Simulation summary

HCOOH(ads) → CHOH(ads) + O(ads) on Ir(111) at a CO precoverage of 7.8 nm⁻², 1.03 nm² cell by harmonic transition-state theory on RPBE//rev-vdW-DF2 (remark: the barrier may be too high, as the path starts above the reactants' lowest state; the layer rearranges into a higher form than its reference, and a lower one may exist) -> log₁₀ of the reaction probability per gas-surface collision at 300 °C, without blocking by the layer -26.1
aqueous-phase reaction of H2O with SiF$_{3}$-SiH$_{2}$F (Si cluster model) that breaks the Si-Si bond, 3 further explicit waters, in pure water, associative path by ωB97M-V/SMD//B3LYP-D4 (remark: this method missed its lab check) -> G(reactant complex) − G(separated reactants) at 25 °C 1.4 kJ mol⁻¹, ΔG$_{TS1}$ referenced to the separate reactants (Si–O bond making and H transfer, T = 25 °C) 43.2 kJ mol⁻¹, Gibbs free energy of the intermediate (adduct) relative to the separated reactants at 25 °C 2.1 kJ mol⁻¹, relative Gibbs energy of TS2 at 25 °C (Si-Si bond cleavage and 3 H transfers, separated reactants = 0) 79.7 kJ mol⁻¹, ΔG of the product complex vs. separated reactants (25 °C) -107.6 kJ mol⁻¹
(100)-oriented Si$_{0.5}$Ge$_{0.5}$ with a 2×1 surface whose dimer atoms each carry one Cl, etch step (*Si)GeCl3 → *SiCl + GeCl2(g) (GeCl2 leaving; once the site has reacted with 2 HCl), at the Ge that starts bonded to Cl at 2.15, Cl at 2.15, Cl at 2.15 and Si at 2.43 Å, whose 2.15 Å bond breaks, whose 2.43 Å bond breaks, 1.22 nm² cell by transition-state theory on HSE06-D3(BJ)//r²SCAN+rVV10 (remark: r2SCAN+rVV10 missed its lab check on barriers; includes the strain of a crowded layer; one random arrangement of the alloy) -> log10 of the first-order rate constant (s⁻¹) for crossing the reaction barrier at 25 °C -2.7, log10 of the first-order rate constant (s⁻¹) for crossing the reaction barrier at 250 °C 4.0, log10 of the first-order rate constant (s⁻¹) for crossing the reaction barrier at 600 °C 7.5
Ni in Fm$\bar{3}$m, B bound to a monovacancy, ferromagnetic, vacancies in equilibrium, under 1 bar each of B2H6 and H2, if no compound forms by PBEsol on rescaled RPBE geometries (remark: not checked against measurements; beyond the dilute limit, so only a formal value) -> log₁₀ solubility of B (B/host atomic ratio) at 100 °C 1.4, log₁₀ solubility of B (B/host atomic ratio) at 400 °C 3.9, log₁₀ solubility of B (B/host atomic ratio) at 800 °C 5.2
α-cristobalite SiO$_{2}$(101), single-silanol coverage 4.9 OH/nm², one impact of a neutral 50 eV Ar atom, incident along the normal, on a line that passes 0.60 Å from H 0.1 Å above the top and 1.31 Å from O 0.3 Å below the top, slab at 0 K by r²SCAN (remark: not checked against measurements; a longer run might end differently; the slab is thin for this impact; one trajectory, not a mean) -> post-impact energy change, relaxed slab holding the Ar plus departed species at rest, referenced to the pristine slab plus free projectile 6.67 eV
amorphous InGaZnO_x (In/Ga/Zn molar ratio 1/3/2), O atom (of a hydroxyl; neighbours Zn at 2.01 Å (which has 4 O), In at 2.21 Å (5 O), Zn at 2.23 Å (4 O); H at 0.971 Å; 0.97 Å from the defect) at interstitial H (charge +1; as a hydroxyl; nearest metals Zn at 2.4 Å, In at 2.5 Å, Zn at 2.6 Å, Ga at 2.8 Å and Zn at 3.5 Å) by HSE06 ΔSCF on r²SCAN geometries (remark: a learned potential made the glass; without the cell's charged background, about 0.2 eV higher per unit of positive charge) -> core-electron binding energy shift ΔCEBE of O 1s from the O mean in the defect-free film 1.49 eV
NH$_{2}$/NH-terminated β-Si$_{3}$N$_{4}$(0001) (6.0 and 6.0 nm⁻², respectively), reaction Al-N-H* + TaCl5 → Al-N-TaCl4* + HCl (next cycle's ligand exchange; following N-H* + AlMe3 → N-AlMe2* + CH4 and then N-AlMe2* + NH3 → N-AlMe(NH2)* + CH4 and then N-AlMe(NH2)* + NH3 → N-Al(NH2)2* + CH4; the grafted Al is bonded to one N and two NH2 of the surface), 1.50 nm² cell by transition-state theory on HSE06-D3(BJ)//r²SCAN+rVV10 (remark: r2SCAN+rVV10 missed its lab check on barriers; a higher saddle may lie on the way; other bonds change too; the products lie above the transition state) -> base-10 logarithm of the forward reaction rate constant (s⁻¹) from the adsorbed complex at 100 °C 3.0, base-10 logarithm of the forward reaction rate constant (s⁻¹) from the adsorbed complex at 200 °C 5.3, base-10 logarithm of the forward reaction rate constant (s⁻¹) from the adsorbed complex at 300 °C 6.8, base-10 logarithm of the forward reaction rate constant (s⁻¹) from the adsorbed complex at 400 °C 7.8
GaAs (F-43m) with Mn on 3.12% of the Ga sites (6.9×10²⁰ cm⁻³), periodic array of neutral dopants, at the undoped r2SCAN lattice, site symmetry -43m, no spin-orbit coupling by TASK on r²SCAN geometries (remark: not checked against measurements) -> band velocity at E$_{F}$ normalised to the undoped value after correction for band folding by the dopant array 0.94, unfolded spectral weight at the Fermi level 84 %, Mn-projected weight of the band at E$_{F}$ 7.4 %, host band weight on the substitution site before doping (at the Fermi surface) 0.8 %
reaction Rh(acac)(cod)* → Rh(CH3C(O)CHC(CH2)O)(cod)* + H* on Rh(211) precovered with 11.2 B per nm², 1.78 nm² cell, acac: acetylacetonate, cod: 1,5-cyclooctadiene by optB88-vdW//rev-vdW-DF2 (remark: the same calculation in rev-vdW-DF2 missed its lab check on clean surfaces' barriers; the surface itself rearranges) -> energy barrier for the surface reaction from the adsorbed initial state 0.60 eV, E$_{TS}$ relative to the gas-phase reactant -2.51 eV
α-Al$_{2}$O$_{3}$, As$_\text{O}$, net spin 0 μB at charge +5 and 1 μB at charge +4 by r²SCAN (remark: it has rearranged away from the named sites; an unsure charge correction) -> configuration coordinate displacement ΔQ for the +5/+4 transition 1.67 amu^½ Å, ΔR$_{max}$ between charge states +5 and +4 0.14 Å
ZrCl$_{4}$ on clean RuO$_{2}$(110), coverage 0.85 per nm², intact by r²SCAN+rVV10 (remark: this method missed its lab check; partly dissociated, with a bond stretched by over 18%; the slab's magnetism is unchecked; the slab's magnetism is probably much exaggerated) -> adsorption energy E$_{ads}$ (negative = exothermic) -3.40 eV
NiSi$_{2}$ in Fm$\bar{3}$m, Rh$_\text{Si}$ by PBEsol on r²SCAN geometries (remark: not checked against measurements; may not be converged with the cell's size) -> solution energy of Rh relative to bulk Rh and bulk Si -0.92 eV
amorphous InGaZnO4 of low density (5.24 g/cm³), O atom (bonded to 1 In, 1 Ga and 1 Zn; to 1 In, 1 Ga and 2 Zn without the defect; 2.75 Å from the defect) at an O vacancy with one H 3.1 Å away (charge -1; as H on metal; the missing O was bonded to 1 In, 2 Ga and 1 Zn; the metals nearest to the vacant site are Zn at 1.6 Å, In at 2.0 Å, Ga at 2.3 Å, In at 3.2 Å and Ga at 3.4 Å) by HSE06 on r²SCAN geometries (remark: such values missed their lab check; a learned potential made the glass; it may ionize in a larger cell; metals trap two of the electrons, and in HSE06 such forms are almost never as stable as charge +1) -> ¹⁷O quadrupolar coupling constant C_Q 5.38 MHz
amorphous Ga-Zn-O with Ga:Zn = 1:1, O atom (bonded to 2 Ga and 1 Zn at 1.84 to 2.03 Å), defect-free, quenched sample 8 by HSE06 on r²SCAN geometries (remark: such values missed their lab check; a learned potential made the glass) -> ¹⁷O quadrupolar coupling constant C_Q 5.65 MHz
Al on Si's site near the interface of SiO2 on Si(001) (model 3), 1.6 Å into the amorphous SiO2 from interface 2, at a site bonded to 4 O by HISS (remark: one site in one model; shallow levels aren't counted) -> thermodynamically stable charge state across the entire band gap of Si -1 e
gaseous CH3CF3, name: 1,1,1-trifluoroethane by binary-encounter-Bethe (BEB) theory on G0W0 levels//ωB97X-D3(BJ) (remark: not checked against measurements) -> total ionization cross section at an incident electron energy of 15 eV 0.0307 Å², total ionization cross section at an incident electron energy of 20 eV 1.02 Å², total ionization cross section at an incident electron energy of 30 eV 3.43 Å², total ionization cross section at an incident electron energy of 50 eV 6.11 Å², total ionization cross section at an incident electron energy of 70 eV 7.21 Å², total ionization cross section at an incident electron energy of 100 eV 7.68 Å²